First-principles data

AM05 predicts that BaGe6N8 (space group Imm2) (remark: doubtful: it includes the strain energy of another functional's geometry) has a formation energy per atom of -0.27 eV per atom.
PET-OMat-S (machine-learned potential) predicts that CoNiAl₂ (space group P4/mmm, #123) has a formation energy per atom of -0.62 eV per atom.
DFT-LDA gives In₃AlSb₂As₂ (space group C2, #5) a formation energy per atom of -0.18 eV per atom.
DFT-LDA gives BiGaSe₂Te (space group Cm, #8) (remark: doubtful: it includes the strain energy of another functional's geometry) a formation energy per atom of -0.31 eV per atom.
DFT (PBE) predicts that MgCdZn₄S₆ (space group R3m, #160) (remark: doubtful: it includes the strain energy of another functional's geometry) has a formation energy per atom of -0.84 eV per atom.
PET-OMAD-S (machine-learned potential) gives ZrSn₃Se₈ (space group R-3m, #166) a formation energy per atom of -0.55 eV per atom.
MACE-MPA-0+D3(BJ) (machine-learned potential) gives GeC₃O₈ (space group C2, #5) a formation energy per atom of -1.20 eV per atom.
MACE-MPA-0 (machine-learned potential) gives W₃Ag (space group P2/m, #10) a formation energy per atom of 0.46 eV per atom.